First-principles data

| Crystal | Space group | Functional | Result |
|---|---|---|---|
| Ti₃BrCl₇ | No. 1 | r2SCAN+U+rVV10 | effective density of valence states at 300 K 1.5e+21 per cm³; distance to the next valence band of its spin 0.15 eV |
| RaNiIO₆ | No. 149 | r2SCAN | effective density of valence states at 300 K 1.8e+20 per cm³; distance to the next valence band of its spin 0.88 eV; distance to the valence top of the other spin 0.58 eV |
| Cs₂UCl₅F | No. 8 | r2SCAN+U | effective density of valence states at 300 K 8e+20 per cm³; distance to the next valence band of its spin 0.09 eV; distance to the valence top of the other spin 1.81 eV |
| KMgTiCl6 | C2/c | r2SCAN+U+rVV10 | effective density of valence states at 300 K 4.7e+20 per cm³; distance to the next valence band of its spin 0.00 eV; distance to the valence top of the other spin 1.83 eV |